Calculated properties

At the r2SCAN level, orthorhombic Ru₅PtGa₆ (Immm) shows a Ru-4d N(E_F) per eV per Ru atom of 0.97, a Pt-5d N(E_F) per eV per Pt atom of 0.22, a Ga-4s N(E_F) per eV per Ga atom of 0.011 and a Ga-4p N(E_F) per eV per Ga atom of 0.11.
At the r2SCAN level, cubic MnIrCuGa (F4̄3m) shows a Mn-3d N(E_F) per eV per Mn atom of 0.30, an Ir-5d N(E_F) per eV per Ir atom of 0.38, a Cu-3d N(E_F) per eV per Cu atom of 0.096, a Ga-4s N(E_F) per eV per Ga atom of 0.035 and a Ga-4p N(E_F) per eV per Ga atom of 0.20.